Computed values

cubic Na3TaTe4 (P-43m, no. 215) by r2SCAN+rVV10, for its lowest face -> surface energy 0.18 J/m², ionisation energy of the face 3.93 eV